Crystal & Case & Functional & Remark & Result \\
\hline
hydroxyl-terminated beta-Ga$_2$O$_3$ (010) surface carrying 5.8 OH/nm² at terminal sites and 5.8 OH/nm² at bridging sites & surface O atom (bonded to 2 Ga; accepting an H bond from N; 1.8 Å below the adsorbate-free surface's top heavy atom; one of 2 alike) beside reacted Hf(NMe2)4 (turned into C8H26HfN4 (with H2 from the slab, on O)), coverage = 0.73/nm2 & r2SCAN on r2SCAN+rVV10 geometries & other products may be lower & Bader charge of O (ground state) -1.27 e; Bader charge of O (with the core hole, counting its charge) -0.77 e \\
monoclinic hafnium oxide & defect pair of Hf-site Sc and O-site S, charge state -1, at the O site coordinated by 3 Hf at 2.04–2.14 Å & r2SCAN & - & Bader charge of O (one atom 2.3 Å from the defect's centre, the lower in value of 2 sorts there) -1.35 e; Bader charge of O (mean over 2 atoms 2.3 Å from the defect's centre, the higher in value of 2 sorts there) -1.29 e; Bader charge of O (one atom 2.4 Å from the defect's centre) -1.34 e; Bader charge of O (one atom 2.9 Å from the defect's centre) -1.36 e; Bader charge of Hf (one atom 3.0 Å from the defect's centre, the lower in value of 2 sorts there) 2.58 e; Bader charge of Hf (one atom 3.0 Å from the defect's centre, the higher in value of 2 sorts there) 2.64 e \\
(0001)-oriented α-Al$_2$O$_3$ with its surface hydroxylated to 15.3 bridging OH per nm² & surface O atom (bonded to H and 2 Al, and to Al of the adsorbate; 0.1 Å above the adsorbate-free surface's top heavy atom) beside the adsorbed product of the step (O)2AlMe* + H2O → (O)2Al(OH)* + CH4 (earlier: AlMe3 monomer binds at O-H and loses Me as CH4, then the grafted group loses Me as CH4 to another O-H), coverage = 0.73/nm2 & r2SCAN on r2SCAN+rVV10 geometries & the product may have lower forms & Bader charge of O (ground state) -1.50 e; Bader charge of O (with the core hole, counting its charge) -0.97 e \\
Ta$_2$O$_5$ (amorphous, 4.7 surface OH per nm²) & O atom (in C4H13N2OTi; bonded to H and Ti; donating an H bond to O) of the adsorbed product of the step O-Ti(NMe2)3* + H2O → O-Ti(NMe2)2(OH)* + HNMe2 (earlier: Ti(NMe2)4 binds at O-H and loses NMe2 as HNMe2), coverage = 0.79/nm2 & r2SCAN on r2SCAN+rVV10 geometries & one small patch, and a learned potential made the glass; the surface is metastable, as it has a lower form; the product may have lower forms & Bader charge of O (ground state) -1.23 e; Bader charge of O (with the core hole, counting its charge) -0.78 e; adsorbate's gain of Bader electrons with the core hole (which overstates the charge transfer) 0.25 \\